First-principles data

When H interstitial defect in amorphous InGaZnO$_{4}$, cooling rate = 270 K/ps (mean over 6 sites with 1 In + 1 Ga + 1 Zn around the hydroxyl's O, Fermi level at the conduction band minimum, against ½H2) is calculated with HSE (remark: a learned potential made the glass; not checked against measurements), the formation energy (charge +1) is -0.60 eV. We ran r²SCAN on a pair made of Li at an interstitial site and Zr incorporated on the Si sublattice in α-quartz silicon(IV) oxide (charge +1, atom: O with 1 Si at 1.63 Å, 1 Li at 1.97 Å and 1 Zr at 1.99 Å, 2.0 Å from the defect) and found that its Bader charge of O (ground state) is -1.48 e and its change in the Bader charge of O (from the perfect crystal) is 0.14 e.